Simulation summary

Pb5Ge11 in No. 156 / DFT-r2SCAN / density of states within about 0.4 eV of the Fermi level: 0.177 states/eV per atom
copper(II) fluoride, isolated sheet, on the lattice of AgF2 / DFT-PBEsol (remark: doubtful) / density of states within about 0.4 eV of the Fermi level: 0.270 states/eV per atom / spin polarisation near the Fermi level: -34.60 %
NbSi7C8 in Cm / DFT-PBEsol / density of states within about 0.4 eV of the Fermi level: 0.183 states/eV per atom
Hf2W2AlC3 in No. 164, +3% biaxial strain in the (0001) plane / rSCAN / density of states within about 0.4 eV of the Fermi level: 0.308 states/eV per atom
ZrTaNb4N6 in No. 12, at 7.5 GPa / r2SCAN+rVV10 / density of states within about 0.4 eV of the Fermi level: 0.286 states/eV per atom
WMo2SnSe8 in No. 187 / GFN1-xTB (tight binding) (remark: doubtful: it relaxed to a cell whose proportions differ from the given one's by over 8%) / density of states within about 0.4 eV of the Fermi level: 0.170 states/eV per atom
TaNb2N3 in No. 38 / DFT (LDA) / density of states within about 0.4 eV of the Fermi level: 0.203 states/eV per atom
HfZr5N6 in No. 10, +2.4% biaxial strain in the (001) plane, other dimensions held / DFT-r2SCAN / density of states within about 0.4 eV of the Fermi level: 0.323 states/eV per atom
Chevrel-phase LiMo6Se8, +2% uniaxial strain along [1-100] / GFN1-xTB (tight binding) / density of states within about 0.4 eV of the Fermi level: 0.678 states/eV per atom
HfTi3Si4 in Pmc21 / PW91 / density of states within about 0.4 eV of the Fermi level: 0.385 states/eV per atom
In3B5N8 in No. 156 / DFT (LDA) / density of states within about 0.4 eV of the Fermi level: 0.248 states/eV per atom
HfZrN2 in No. 12 / optB88-vdW / density of states within about 0.4 eV of the Fermi level: 0.316 states/eV per atom